Formula  Space group  Method  Volume [Å³ per atom]
MnFeO2(OH)2  P2_1  r2SCAN  8.3
Fe3Os3Ga2 intermetallic  P-4m2  r2SCAN  13.2